Simulation summary

Task: estimate the MS-B86bl result for Au3Ag3Ga in P63/m (remark: doubtful: it includes the strain energy of another functional's geometry).
Answer: E_form -0.1 eV atom⁻¹